DFT results

bare Cu(111), surface Cu atom (bonded to H and 9 Cu; 0.1 Å above the adsorbate-free surface's top heavy atom) beside intact adsorbed SiH(NMe2)3, coverage 1.14 per nm² by r²SCAN on r²SCAN+rVV10 geometries => Bader atomic charge q(Cu) in the electronic ground state 0.04 e, atoms-in-molecules (AIM) charge on Cu with the core vacancy present and its charge counted 0.55 e